Task: estimate the HSE06+D3(BJ) result for an S vacancy with added 2 F near the interface of amorphous SiO2 on monolayer MoS2 (1.5 Å into the monolayer MoS2 from interface 1) (remark: one site in one model; the defect moves or rebonds away from this site; this method missed its lab check).
Answer: isotropic Mo-95 hyperfine coupling of the atom with the most spin (charge state -1) 57.9 MHz